Simulation summary

r²SCAN+rVV10 run on Na2PdI4 (P4/mmm) finished: density = 4.42 g/cm³, energy above competing phases = 103 meV/atom, cohesive energy = 2.64 eV/atom